DFT (r2SCAN) run on Ba10(PO4)6S in P-3 finished: root mean square atomic displacement (S, ∥ c, 298 K) = 0.123 Å, S RMS displacement ⊥ c at 298 K = 0.098 Å